Simulation summary

Task: estimate the ωB97X-D3(BJ) result for gaseous CH2BrI (name: bromoiodomethane).
Answer: Hirshfeld charge on C -0.10 e, partial charge per H atom (Hirshfeld) 0.06 e, Hirshfeld charge on Br -0.03 e and Hirshfeld charge on I 0.00 e

Q: What does ωB97X-D3(BJ) give for gaseous CI (name: iodomethylidyne radical)?
A: The Hirshfeld charge on C is -0.11 e, the Hirshfeld charge on I is 0.11 e, the Hirshfeld atomic spin population of carbon is 0.84 and the Hirshfeld atomic spin population of iodine is 0.15.